Computed values

Within r2SCANh, Pt31GeS32 [Imm2, no. 44] is found to have a net spin moment of 0.00 μ_B/atom.
Within r²SCAN, Nb2MoBC2 [Cmcm, no. 63] is found to have a net spin moment of 0.00 μ_B/atom.
YHfNbO6 [P2/c] was studied in r²SCAN, where its net spin moment equals 0.00 μ_B/atom.
Hf3TaCu3Pb [I4/mmm] was studied in r²SCAN, where its net spin moment equals 0.00 μ_B/atom.
CaHf2Be3 [R-3m] was studied in r²SCAN, where its net spin moment equals 0.00 μ_B/atom.
Within r2SCAN+rVV10, Nb6I13F [Cmc21] is found to have a net spin moment of 0.00 μ_B/atom.
Sc2WO6 [P2/c, no. 13] was studied in r²SCAN, where its net spin moment equals 0.00 μ_B/atom.
TaNb2B6 [P6/mmm, no. 191] was studied in r²SCAN, where its net spin moment equals 0.00 μ_B/atom.
BaCu3Si4O12 [C2/m, no. 12] was studied in r2SCAN+U (remark: the magnetic order is undecided), where its net spin moment equals 0.15 μ_B/atom.
Within HSEsol, Hf4N4PoTe [P2/c] is found to have a net spin moment of 0.00 μ_B/atom.
Li2CdSiSe4 [Pmn21, no. 31] was studied in r2SCAN+rVV10, where its net spin moment equals 0.00 μ_B/atom.
TaW2Co2NiB3 [Pnma, no. 62] was studied in r²SCAN, where its net spin moment equals 0.00 μ_B/atom.
VTe [P4/nmm, no. 129] was studied in r2SCAN+rVV10, where its net spin moment equals 0.00 μ_B/atom.
Within HSE06, GaAsO4 [I-4, no. 82] is found to have a net spin moment of 0.00 μ_B/atom.
CsBa6HfRu4O18 [P-3m1, no. 164] was studied in r2SCAN+rVV10 (remark: the magnetic order is undecided), where its net spin moment equals 0.03 μ_B/atom.
Within r²SCAN, ThCo5P3H [Cmcm, no. 63] is found to have a net spin moment of 0.00 μ_B/atom.
In15SbO24 [R3, no. 146] was studied in HSE06, where its net spin moment equals 0.00 μ_B/atom.
LaTa2Ru3 [P6/mmm, no. 191] was studied in r²SCAN, where its net spin moment equals 0.00 μ_B/atom.
Within r2SCAN+rVV10, K2Si4O9 [P63/m, no. 176] is found to have a net spin moment of 0.00 μ_B/atom.
Y7NiPd2H [Cmc21] was studied in r²SCAN, where its net spin moment equals 0.28 μ_B/atom.
ilmenite-type TlSbO3 [R-3] was studied in r2SCAN+rVV10, where its net spin moment equals 0.00 μ_B/atom.
MgAl26As26Te [F-43m, no. 216] was studied in r2SCANh, where its net spin moment equals 0.00 μ_B/atom.
TiV2W4Hg [P4/nmm] was studied in r²SCAN, where its net spin moment equals 0.00 μ_B/atom.
KSc3S5 [C2/m, no. 12] was studied in r2SCAN+rVV10, where its net spin moment equals 0.00 μ_B/atom.